Calculated properties

Crystal; Symmetry; Case; Functional; Remark; Result
amorphous oxide with a metal composition of In:Ga:Zn = 5:1:3; -; "O atom (bonded to 2 In and 2 Zn; 3.24 Å from the defect) at interstitial H (charge -1; as H on metal; nearest metals Zn at 1.7 Å, In at 1.9 Å, Zn at 2.5 Å, Ga at 2.9 Å and In at 3.2 Å)"; LAK on r2SCAN geometries; "such values missed their lab check; a learned potential made the glass; usually not the lowest form at this charge"; quadrupole coupling C_Q of ¹⁷O 2.62 MHz
gas-phase ion-pair formation e⁻ + TaCl3(OiPr)2 → TaCl3(OiPr)⁻ + OiPr⁺ (rearranged) + e⁻; -; -; B2GP-PLYP-D3(BJ)//ωB97X-D3(BJ); not checked against measurements; thermochemical threshold energy at 0 K 8.73 eV
K_i in amorphous SnO2; -; E_F at midgap; r2SCAN+rVV10 on r2SCAN geometries; "not checked against measurements; a learned potential made the glass"; most stable charge state 1 e
Si(100)-(2×1), with one H on each dimer atom; -; "band of the N-C stretch of CH2 bonded to C and N (mixed with the C-C stretch of CH3 bonded to C; the lower in wavenumber of 2 such; one mode per cell) at the reacting site after the step Si-H* + Hf(NEtMe)4 → Si-Hf(NEtMe)3* + HNEtMe, 1.2 nm² cell"; rev-vdW-DF2; the product may have lower forms; mean length of the stretching bonds 1.461 Å
adlayer of RhCp on Rh(100); -; surface cell area 1.82 nm²; optB88-vdW//rev-vdW-DF2; not checked against measurements; "mean formation energy per adsorbate (0.6 per nm², against Rh(s), CH4(g) and H2(g)) 4.45 eV; mean formation energy per adsorbate (1.1 per nm², against Rh(s), CH4(g) and H2(g)) 4.38 eV; mean formation energy per adsorbate (1.7 per nm², against Rh(s), CH4(g) and H2(g)) 4.45 eV; mean formation energy per adsorbate (2.8 per nm², against Rh(s), CH4(g) and H2(g)) 4.43 eV; mean formation energy per adsorbate (3.3 per nm², against Rh(s), CH4(g) and H2(g)) 4.53 eV; mean formation energy per adsorbate (3.9 per nm², against Rh(s), CH4(g) and H2(g)) 4.66 eV"
wurtzite GaN; -; gallium-site iron next to fluorine in an interstitial position, N↑ − N↓ equivalent to 4 μB at q = 0 and 5 μB at q = -1; HISS; "the same atoms are lower as another defect; such barriers missed their lab check, and real ones can be far lower"; "classical capture barrier from the configuration-coordinate curves (electron capture at charge 0) 1.59 eV; Marcus capture barrier (electron capture at charge 0) 2.37 eV; Marcus capture barrier (hole capture at charge -1) 0.02 eV"
Hf-N bond breaking by aqueous H3PO4 etchant on surface-oxidized Hf nitride (surface cluster model Hf(OH)3-NHHf(OH)3); -; explicit solvation by 3 further H2O, 1 mol dm⁻³ etchant, mechanism in which the metal first coordinates the new ligand; PBE0-D3(BJ)/SMD//B3LYP-D4; "this method missed its lab check; no saddle was found, so a constrained structure stands in for it; includes the metal's uptake of water; the metal may hold too few waters; forms with a further bridge, which can be much lower, were left out"; Gibbs energy of the third transition state relative to the separated reactants (Hf-N breaks, 25 °C) -150.0 kJ/mol
clean β-Ga2O3(010) surface; -; "surface Ga atom (bonded to 3 O, and to Cl of the adsorbate; 0.1 Å below the adsorbate-free surface's top heavy atom) beside reacted Cl2 (split into Cl (on O) and Cl (on Ga)), surface coverage 0.73 nm⁻²"; r2SCAN ΔSCF on r2SCAN+rVV10 geometries; "its lab check passed, but had no case like this; the surface is metastable, as it has a lower form; its calibration, in a metal, may not carry over; other products may be lower"; core-level Ga 2p3/2 binding energy (from the vacuum level of the adsorbate-free surface, calibrated to one measured line) 1123.31 eV
hexagonal tantalum nitride (TaN); P-62m; gold in an interstitial position; PBEsol on r2SCAN geometries; "not checked against measurements; may not be converged with the cell's size; it pushes an atom of N off its site"; solution energy (against bulk Au) 9.31 eV
Si-terminated C49-TiSi2(021) with one Ti atom 1.0 Å below the surface replaced by Sb; -; axes a < c < b, Sb shifts off its nominal site; rev-vdW-DF2; "this method missed its lab check on pure metals; the real surface would probably be partly covered by its own adatoms; metastable, as the impurity lies lower away from the site"; substitution energy (Sb taken from gaseous SbH3 minus 3/2 H2, Ti returned to solid Ti) 0.85 eV
O-site F dopant in low-density a-InGaZnO4 (4.75 g/cc); -; mean value over the sites; HSE06 (relaxed in HSE06); "a learned potential made the glass; not checked against measurements"; Fermi level, counted upwards from the conduction band minimum, at which the ion takes two electrons and parts into a neutral O vacancy and a distant ion (charge +1) 0.21 eV
regular Si atom (as a self-trapping site) near the interface of SiO2 on Si3N4; -; within a-Si3N4, 2.4 Å beyond interface 1, first shell of 4 N; HSE06; one site in one model; "net spin moment (charge state -1) 1 μB; largest Hirshfeld spin of one atom, on Si (charge state -1) 0.51 μB"
GaAlAs2 (P-4m2) with S on 6.25% of the As sites (1.4×10²¹ cm⁻³); -; ordered alloy, periodic array of neutral dopants, at the undoped r2SCAN lattice, no spin-orbit coupling; r2SCAN; "the same calculation in HSE06 missed its lab check; the sampled k-points may miss some valleys"; "Fermi level above the valence band edge 1.959 eV; rise of the absorption edge 0.463 eV; optical effective mass of the electrons 0.386 m_e; unscreened plasma energy 2.21 eV"
amorphous oxide with a metal composition of In:Ga:Zn = 2:1:3; -; "O atom (neighbours Zn at 2.00 Å (which has 4 O), Zn at 2.02 Å (4 O), Zn at 2.07 Å (4 O), In at 2.12 Å (4 O); 2.32 Å from the defect) at an O vacancy (charge +2; the missing O was bonded to 2 In and 1 Zn; nearest metals Zn at 2.1 Å, In at 2.4 Å, In at 2.8 Å, Zn at 3.1 Å and Zn at 3.1 Å)"; LAK with a full core hole on r2SCAN geometries; "such values missed their lab check; a learned potential made the glass; includes a lasting rearrangement of the glass"; "shift of the onset of the O K-edge absorption (relative to the same atom without the defect) 0.19 eV; shift of the centroid of the O K-edge absorption (relative to the same atom without the defect) -0.31 eV"
reaction Si2H6* → 2 SiH3* on Co/Si-terminated CoSi(100) precovered with 0.6 iPr-dad per nm²; -; 1.56 nm² cell, iPr-dad: 1,4-diisopropyl-1,4-diazabutadiene; RPBE//rev-vdW-DF2; -; "reverse activation barrier from the separately adsorbed products 0.88 eV; energy of the transition state relative to the gas-phase reactant -0.69 eV"
the aqueous cleavage of the Si-Si bond of SiH(NH2)2-SiH3 (a cluster model of silicon-rich nitride) by water; -; 3 further explicit waters, in pure water, associative path; ωB97M-V/SMD//B3LYP-D4; this method missed its lab check; "electronic energy of the third intermediate relative to the separated reactants (adduct) -90.9 kJ/mol; electronic energy of the fourth transition state relative to the separated reactants (Si-Si breaks) -60.0 kJ/mol; electronic energy of the fourth intermediate relative to the separated reactants (with the bond broken and a new group on the center) -93.0 kJ/mol; electronic energy of the fifth transition state relative to the separated reactants (H transfer) -74.6 kJ/mol; electronic energy of the product complex relative to the separated reactants -177.9 kJ/mol"